Calculated properties

With HSE06 on r²SCAN geometries, we obtain for an In atom (bonded to 4 O; to 5 O without the defect; 2.70 Å from the defect) at an O vacancy (charge 0; the missing O was bonded to 3 In and 1 Zn; nearest metals In at 1.7 Å, In at 2.1 Å, Zn at 2.4 Å, In at 2.7 Å and Zn at 3.1 Å) in amorphous In-Ga-Zn oxide (In:Ga:Zn = 4:2:3) (remark: such values missed their lab check, which had only other elements; a learned potential made the glass; it may ionize in a larger cell; the sign means little, as η is near 1) a C_Q (e²qQ/h) of ¹¹⁵In of -85 MHz. With DFT-HSE06, we obtain for a Cu_Al center in Al3YN4 [Cm] (alloy with ordered site occupancy, 2a crystallographic site with 4 adjacent nitrogen atoms, 1.96 Å away on average) (remark: a charge may not be stable; the carriers may be the host's own; this method missed its lab check) a most positive stable charge state of 4 e. With RPBE//r²SCAN+rVV10, we obtain for the etch step (*Si)SiCl3 → *SiCl + SiCl2(g) (SiCl2 leaving; once the site has reacted with 2 HCl) on silicon (100)-(2×1) with a single chlorine on each dimer atom (1.18 nm² supercell) (remark: r2SCAN+rVV10 missed its lab check on desorption; includes the strain of a crowded layer) an energy of reaction with the products at infinite separation of -0.22 eV and an energy to desorb the gaseous product of -0.31 eV. With B2GP-PLYP-D3(BJ)//ωB97X-D3(BJ), we obtain for the electron-induced heterolytic cleavage P(O)H → PO⁺ + H⁻ in the gas phase (remark: not checked against measurements) a 0 K thermochemical threshold energy of 10.55 eV. Calculations on an O atom (bonded to 1 In and 3 Zn; 3.81 Å from the defect) at an O vacancy (charge 0; the missing O was bonded to 4 Zn; nearest metals Zn at 1.7 Å, Zn at 1.9 Å, Zn at 1.9 Å, Zn at 3.0 Å and In at 3.4 Å) in amorphous oxide with a metal composition of In:Ga:Zn = 1:1:4 with HSE06 on r²SCAN geometries (remark: such values missed their lab check; a learned potential made the glass) yield a ¹⁷O quadrupolar coupling constant C_Q of -3.10 MHz. Calculations on the F_i–H_i center in monoclinic HfO2 [P21/c] (C1-symmetric defect with net charge 0) with DFT-r2SCAN yield a hydrogen–oxygen bond distance in the defect center of 0.970 angstrom, a H···O distance from the defect H atom to the nearest acceptor it points toward of 1.856 angstrom, a smallest bond length r(F–Hf) at the defect centre of 2.101 angstrom and a net integrated spin magnetization of 0 Bohr magnetons. With r²SCAN ΔSCF on r²SCAN+rVV10 geometries, we obtain for a Cl atom (bonded to In; accepting an H bond from O; one of 3 alike) of intact adsorbed InCl3 on α-cristobalite SiO2(101) with 4.9 single silanols per nm² (coverage 0.61 per nm²) (remark: not checked against measurements) a chemical shift ΔE_b of the chlorine 2p3/2 binding energy relative to chlorine bonded to indium in InCl3 vapour of -1.03 eV, an initial-state term of ΔE_B(Cl 2p3/2) relative to Cl attached to In in InCl3 gas of -0.44 eV and a screening term in ΔE_B(Cl 2p3/2) relative to In-bound Cl in InCl3(g) of -0.59 eV. With scalar-relativistic r²SCAN, we obtain for the Si + Tc system (two neutral atoms in free space) (lowest-lying state found, rV(r)/(Z_1Z_2) in atomic units) (remark: not checked against measurements) a screening function Φ(R = 0.5 Å) of 0.0658, a screening function Φ(R = 0.6 Å) of 0.0448, a screening function Φ(R = 0.7 Å) of 0.0320 and a screening function Φ(R = 0.8 Å) of 0.0232. Calculations on the etch step *RhCl2 + *Cl → RhCl3(g) (the Rh is an adatom, and takes Cl from the terrace) on Rh(111) with 4.0×10¹⁴ Cl/cm² on its terrace (0.99 nm² supercell) with transition-state theory on rev-vdW-DF2//r²SCAN+rVV10 (remark: not checked against measurements; a higher saddle may lie on the way; its electronic state is in doubt; r2SCAN+rVV10's magnetism here may be an artefact; the products lie above the transition state) yield a log10 of the rate constant for crossing the barrier (in s⁻¹) at 25 °C of 8.4, a log10 of the rate constant for crossing the barrier (in s⁻¹) at 250 °C of 10.2 and a log10 of the rate constant for crossing the barrier (in s⁻¹) at 600 °C of 11.2. With rev-vdW-DF2, we obtain for the reaction SiHN(CH3)2* → N(CH3)2* + SiH* on Si-terminated tetragonal MoSi2(112) (remark: this method missed its lab check; the surface itself rearranges) an activation energy from the adsorbed reactant of 0.07 eV. With ωB97X-D3(BJ), we obtain for gaseous WO2(NMe2)⁺ (singlet, cation of: (dimethylamido)dioxotungsten) an energy of zero-point vibrations of 2.444 eV. Calculations on the reaction SiH2CH3* → SiHCH3* + H* on Ni(111) with rev-vdW-DF2 (remark: this method missed its lab check) yield an activation energy from the adsorbed reactant of 0.01 eV. Calculations on a Na_Ga center in zinc-blende GaP with DD-RSH-CAM yield a d_NN(Na–P) at q = 0 of 2.57 angstrom, a Δr(Na) from the lattice site, q = 0 of 0.42 angstrom, a d_NN(Na–P) at q = -1 of 2.52 angstrom, a Δr(Na) from the lattice site, q = -1 of 0.38 angstrom, a d_NN(Na–P) at q = -2 of 2.47 angstrom and a Δr(Na) from the lattice site, q = -2 of 0.07 angstrom. Calculations on interstitial H in non-crystalline In-Ga oxide of metal ratio In:Ga = 1:2 (180-atom cell, configuration 5) with HSE06 (relaxed in HSE06) (remark: a learned potential made the glass; the activation energy is too high, to judge by measurements) yield a minimax barrier for long-range diffusion starting at the lowest-energy site, charge state +1 of 1.38 eV. Calculations on the gas-phase reaction Hf(MeCp)2Me(OMe) + NH3 → Hf(MeCp)2(NH2)(OMe) + CH4 with CCSD(T)//PBE0-D3(BJ) (remark: not checked against measurements) yield a reaction enthalpy ΔH_r at T = 298 K of -92.0 kJ/mol. With transition-state theory on optB88-vdW//r²SCAN+rVV10, we obtain for the reaction [C2H3O2]* + MoCp2H2 → H* + [C2H3O2]MoH(C5H5)2* (MoCp2H2 = bis(cyclopentadienyl)dihydridomolybdenum) at a full inhibitor layer of acetic acid (bound by AcOH → C2H3O2* + ½ H2; 5.6 per nm²) on clean (100) surface of TiN (surface cell area 1.78 nm², p = 10 Pa) (remark: not checked against measurements; a higher saddle may lie on the way; an unconfirmed saddle; the product can fall back, so it assumes a further step that takes 1 s; with estimated vibrations) a log10(r_net / s⁻¹) per site at 150 °C, competing reactions neglected of -31.6, a log10(r_net / s⁻¹) per site at 250 °C, competing reactions neglected of -27.8 and a log10(r_net / s⁻¹) per site at 350 °C, competing reactions neglected of -25.6. With r²SCAN + transition-state theory, we obtain for oxygen vacancy in amorphous indium–gallium–zinc oxide (In:Ga:Zn atomic ratio 2:1:1) (171-atom cell, configuration 3) (remark: a learned potential made the glass; not checked against measurements) a defect diffusivity at 100 °C in charge state +2, as log10(D in cm²/s) of -18.1, a defect diffusivity at 200 °C in charge state +2, as log10(D in cm²/s) of -14.3, a defect diffusivity at 300 °C in charge state +2, as log10(D in cm²/s) of -11.8 and a defect diffusivity at 400 °C in charge state +2, as log10(D in cm²/s) of -10.0. With r²SCAN+rVV10, we obtain for a freestanding anatase (I41/amd) TiO2 (110) slab with 10 cation layers (clean surface) (remark: not checked against measurements; the k-mesh can miss a band edge) a mean IE of the two faces of 7.29 eV, an electron affinity referenced to the mean vacuum level of the two surfaces of 4.49 eV and a calculated band-gap energy (counting any surface states) of 2.8 eV. Calculations on a single Ir adatom at an A step (with a square microfacet) of Cu(111) with transition-state theory on PBEsol with r²SCAN+rVV10's prefactor (remark: the same calculation in r2SCAN+rVV10 missed its lab check on barriers; the adatom is metastable, as it's lower once it enters or rearranges the surface) yield an adatom jump rate per path on the terrace at 25 °C of 6.3e+09 s⁻¹, an adatom jump rate per path on the terrace at 100 °C of 2e+10 s⁻¹ and an adatom jump rate per path on the terrace at 250 °C of 7.5e+10 s⁻¹. Calculations on the Cl_C–v_Si center in 4H-SiC (4H polytype, charge 0, spin 1/2, on the hexagonal site of C and the quasi-cubic site of Si, about C1 symmetry, nucleus: C with 3 Si at 1.79 to 1.80 Å, 3.37 Å from the atom with the most spin) with DFT-HSE06 yield a ¹³C hyperfine A-tensor eigenvalue closest to zero of 14.1 MHz, a ¹³C hyperfine principal value A_2 (intermediate in magnitude) of 14.2 MHz, a ¹³C hyperfine principal value A_zz (largest in magnitude) of 50.5 MHz and a core-polarization contribution to the ¹³C isotropic hyperfine coupling constant of -13.6 MHz. With HSE06 (relaxed in HSE06), we obtain for the N-for-O substitution in amorphous In-Zn oxide with 1 In to every 5 Zn (at an O position whose bonds measured 2.08 and 2.08 Å to Zn and 2.20 and 2.31 Å to In before the defect was created) (remark: a learned potential made the glass; not checked against measurements, and a related check on crystals missed; one site in one model) an effective correlation energy U of -0.26 eV. Calculations on the gas-phase ion-pair formation e⁻ + Ta(OMe) → Ta⁺ + OCH3⁻ + e⁻ with ωB97M-V//ωB97X-D3(BJ) (remark: not checked against measurements; an atom's spin-orbit lowering may be too small) yield a 0 K thermochemical threshold energy of 10.47 eV. With DFT-r2SCAN, we obtain for one impact of a neutral 4 eV Xe atom on clean (111) surface of platinum (projectile launched 45° from the normal, aimed to miss one top-layer platinum atom by 1.63 Å and another by 1.95 Å, 0 K substrate, taken when the projectile feels the strongest force) (remark: not checked against measurements; one trajectory, not a mean) a PE vs. resting slab + distant projectile of 1.65 eV. With r²SCAN + T-matrix and Boltzmann transport, we obtain for a Sn_Si center in beta-Si3N4 (1E20 defects/cm3 of charge -2, Sn shifted off its lattice site (interstitial-like, adjacent vacancy), no phonon scattering by carriers, direction-averaged) (remark: this method missed its lab check on dopants that give free carriers; the defect's scattering is probably a little low; this method makes the pure crystal's conductivity far too high; a defect's relative effect may be much too large) a relative decrease in lattice thermal conductivity κ_L at 300 K of 69 %. With optB88-vdW//rev-vdW-DF2, we obtain for CH3I adsorbed on Si-terminated TiSi(210) (axes b < c < a) (remark: the same calculation in rev-vdW-DF2 missed its lab check) an adsorption energy (negative values indicate binding) of -0.96 eV and an energy of formation from CH4(g), HI(g) and H2(g) of -0.33 eV. Calculations on the reaction COOH* → CO2* + H* on Mo(110) precovered with 10.7 O per nm² (1.12 nm² cell) with optB88-vdW//rev-vdW-DF2 (remark: the same calculation in rev-vdW-DF2 missed its lab check on clean surfaces' barriers; the layer rearranges into a lower form than its reference; the layer has a lower arrangement that the search missed; the barrier may be far too high, as the path may not begin at the reactant's lowest pose; the layer rearranges into a higher form than its reference, and a lower one may exist) yield a reverse activation barrier from the separately adsorbed products of 1.29 eV. With DFT-r2SCAN, we obtain for S substituting for Al at the Σ5 (210)[001] symmetric tilt grain boundary in L12 Al3Sc (substituting on the most open Al site, one solute atom per 1.12 nm²) (remark: not checked against measurements) a bulk-to-segregation-site energy difference for the solute, substitutional in bulk Al3Sc as reference (negative = exothermic segregation) of -0.96 eV. When AuCu3 (Pm-3m) is measured, a = 3.76 Å (AuCu3 type (L1_2)). With RPBE, we obtain for L12 AuCu3 [Pm-3m] a length of lattice vector a of 3.822 angstrom. Calculations on gaseous YCl2(NCO)⁻ (doublet, anion of: dichloro(isocyanato)yttrium) with ωB97X-D3(BJ) yield an energy of zero-point vibrations of 0.395 eV, a lowest normal-mode frequency (harmonic) of 37 cm^-1 and a highest harmonic frequency of 2300 cm^-1. Calculations on RhSi [P21/c] (r²SCAN geometry, a < b < c setting) with DFT-PBEsol yield a ratio λ/⟨σ⟩ of mean free path to direction-averaged conductivity (constant λ) of 92.6 ×10⁻¹⁶ Ω m². With ωB97M-V//r²SCAN+rVV10, we obtain for the reaction AlH2* + F* + H2(g) → AlH3* + HF(g) at a top Al atom (originally bonded to 2 O and 2 F) on amorphous Al2O3 surface with an F coverage of 7.2 nm⁻² (1.11 nm² supercell) (remark: not checked against measurements; a state may be metastable; one patch of a glass that a learned potential made; the surface is metastable, as it has a lower form) a reaction energy of ligand uptake of 2.53 eV. With ωB97X-D3(BJ), we obtain for the gas-phase abstraction TaF5 + SiCl3 → TaF4 + SiCl3F an interatomic distance R(Si-F) of the newly created bond in the second product of 1.58 angstrom, a Mayer's bond order for the new silicon-fluorine bond in the second-listed product of 1.18 and a net charge on Si in the second product from Hirshfeld population analysis of 0.42 e.